When Cd4S5SeZn2 [P3m1] is calculated with MN12-SX, the calculated max. energy gap near E_F is 1.547 eV and the calculated E_LUMO − E_HOMO is 1.547 eV.